CHGNet 0.3.0 (machine-learned potential) predicts that a 2D sheet of Ta4PtPdS4Se8 has a ΔE_mix vs. isostructural 2D PdTa2S2Se4 and 2D PtTa2S2Se4 of 1.180 meV atom⁻¹.